Computed values

DFT (r2SCAN) predicts that ditungsten nitride (P6<sub>3</sub>/mmc) has a principal EFG component V<sub>zz</sub> at N of 0.71 10²¹ V/m², a η<sub>Q</sub>(N) of 0.00 and a highest nuclear quadrupole resonance frequency of nitrogen-14 of 0.262 MHz.